Computed values

Task: estimate the r2SCAN result for OH-containing Si_3≡Si dangling-bond site near the HfSiO4/Si(001) interface (in the silicon layer, 0.6 Å away from interface 2 with HfSiO4, bottom (001) face) (remark: one site in one model; the site was built around H, so may be tight; a lower structure may be missing; its depth differs with its charge; not checked against measurements).
Answer: energy released on binding a free OH radical (positive if bound), charge 0 throughout 4.80 eV, binding energy (positive if bound) relative to a free OH radical, Fermi level at the VBM of Si 4.80 eV, E_bind (gas-phase OH radical reference, >0 = bound), E_F at midgap of Si 4.80 eV and binding energy (positive if bound) relative to a free OH radical, Fermi level at the CBM of Si 4.64 eV